Simulation summary

[WC] GaIrZr₄ (#97): DOS near E_F (about ±0.4 eV) = 1.118 states/eV per atom